Computed values

Calculations on an isolated TiO2(101) slab of 4 cation layers cleaved from bulk anatase (I41/amd) (2×1 cell, with 2 H2O taken up on each face per 39 Å² cell) with LDA on r2SCAN+rVV10 geometries (remark: not checked against measurements; these methods wrongly put other TiO2 phases below rutile) yield an energy relative to the bulk rutile (P42/mnm) phase and free H2O at 0 K of -74.7 meV per cation and an energy of the crystal that it was cut from relative to the bulk rutile (P42/mnm) phase of -35.8 meV per cation.
Calculations on a free-standing (110) film of 4 cation layers cut from rutile (P42/mnm) GeO2 (2×1 cell, with 4 H2O taken up on each face per 36 Å² cell) with LDA on r2SCAN+rVV10 geometries (remark: not checked against measurements) yield an energy relative to the bulk rutile (P42/mnm) phase and free H2O at 0 K of -381.7 meV per cation.